Computed values

compound & symmetry & functional & remark & enthalpy of mixing ΔH$_{mix}$ from the Fm$\bar{3}$m end members Ni$_{2}$AuIn and Ag$_{2}$AuIn [meV atom⁻¹] \\
\hline
NiAg7Au4In4 & P-43m & PBEsol & doubtful: the cell and its end members may not have kept one structure & 16.33 \\